{"formula": "AgBaCoH6", "sg": "F-43m, no. 216", "xc": "GGA-PBEsol", "remark": "doubtful", "orientationally averaged effective hole mass (harmonic average) [m₀]": 3.191}
{"formula": "C26H16O2", "sg": "P2_1/c, no. 14", "xc": "r²SCAN+D4", "m_e* [m₀]": 1.36}
{"formula": "In7AlSb8", "sg": "Pmm2", "case": "-4.5% uniaxial strain along [001]", "xc": "r²SCAN", "remark": "doubtful: the cells may differ in a second way, such as a distortion that only some of them made, so their differences needn't come from the stated change", "unit-cell parameter a [Å]": 5.951, "lattice parameter b [Å]": 5.952, "density [g/cm^3]": 6.880, "mean nearest-neighbour (NN) spacing [Å]": 2.931, "shortest center-to-vertex distance in the In coordination polyhedron [Å]": 2.954, "maximum first-shell bond length around indium [Å]": 3.923}
{"formula": "CuPtW6", "sg": "P4/mmm, no. 123", "xc": "GGA-PBEsol", "mean atomic volume [Å^3/atom]": 15.0}
{"formula": "In3La2Se6Y", "sg": "C2/m, no. 12", "xc": "r²SCAN", "formation enthalpy [eV per atom]": -1.54}
{"formula": "CoInRuZr", "sg": "F-43m, no. 216", "xc": "MACE-MPA-0 (machine-learned potential)", "formation enthalpy [eV per atom]": -0.31}
{"formula": "As2Ca2Cl2OTi2", "sg": "I4/mmm, no. 139", "case": "under biaxial strain of -1.5% in the (001) plane", "xc": "GGA-PBEsol", "magnetization M [Bohr magnetons per atom]": 0.00}
{"formula": "AlInIr6", "sg": "P4/mmm, no. 123", "xc": "GGA-PBEsol", "remark": "without LO-TO splitting", "highest-frequency Γ mode without LO–TO splitting [cm^-1]": 284}
{"formula": "CuOSc3", "sg": "Cmcm, no. 63", "case": "uniaxial ε_[100] = +2%, ε_⊥ = 0", "xc": "GGA-PBEsol", "DOS near E_F (about ±0.2 eV) [states/eV per atom]": 0.886, "strain energy E_s [meV atom⁻¹]": 3.377, "applied uniaxial stress (σ > 0 for tension) [GPa]": 3.556}
{"formula": "Al4AsInPSb3", "sg": "Cm, no. 8", "xc": "SOGGA11-X", "calculated minimum vertical band gap [eV]": 3.132}
{"formula": "Sn2Se", "sg": "P63/mmc", "xc": "optPBE-vdW", "calculated VBM–CBM gap [eV]": 0.00}
{"formula": "O2SbTi3", "sg": "P-3m1, no. 164", "xc": "MACE-MPA-0 (machine-learned potential)", "C44 [GPa]": 8.04, "VRH Poisson's ratio": 0.441}
{"formula": "GaSnO3", "sg": "P-31m", "xc": "GGA-PBEsol", "minimum optical phonon frequency ω_min at the Γ point (imaginary modes negative) [cm^-1]": 113.1, "average high-frequency dielectric constant": 4.599, "orientationally averaged refractive index in the long-wavelength limit": 2.144}
{"formula": "C10H14O4Pt", "sg": "P-1, no. 2", "xc": "HSE", "calculated VBM–CBM gap [eV]": 3.53}
{"formula": "downeyite (selenium dioxide)", "case": "at 4.5 gigapascals", "xc": "mBEEF", "onset of the high-absorption region (α ≥ 10/μm) [eV]": 4.315, "reflectance at 589 nm [%]": 14.48, "optical constant n at 589 nm": 2.228, "extinction coefficient at 589 nm": 0.000, "optical constant n at 193 nm": 2.100, "extinction coefficient at 193 nm": 1.411, "observed": "SeO2 (P42/mbc) at ambient pressure: refractive index = 1.76 (at 589 nm)"}
{"formula": "α-diplatinum silicide", "xc": "vdW-DF-cx", "Debye characteristic temperature from elastic data [K]": 273.6}